DFT results

Within DFT-r2SCAN, an O atom (bonded to 1 In and 2 Zn; 3.70 Å from the defect) at an O vacancy (charge 0; the missing O was bonded to 1 In and 3 Zn; nearest metals Zn at 1.8 Å, In at 1.9 Å, Zn at 2.3 Å and Zn at 2.7 Å) in amorphous InGaZnO4 with a low mass density of 5.24 g cm⁻³ (remark: such values missed their lab check; a learned potential made the glass; the sign means little, as η is near 1) is found to have a NQCC C_Q for ¹⁷O of 4.38 MHz and an electric-field-gradient (EFG) asymmetry η of 0.91.